AgAuN$_4$Te$_2$ (space group P$\bar{1}$), +1.5% axial strain along [010] at fixed cross-section by r2SCAN+D3(BJ) -> calculated lowest direct band-gap energy E$_{dir}$ 1.008 eV
K2SnSe3 (space group P-1), -1% biaxial strain in the (001) plane by DFT-LDA -> calculated lowest direct band-gap energy E$_{dir}$ 1.545 eV